tetragonal Rh2Co3 [I4/mmm] | SevenNet-0 (machine-learned potential) | lowest optical phonon at the zone centre (negative if imaginary): 91.12 cm⁻¹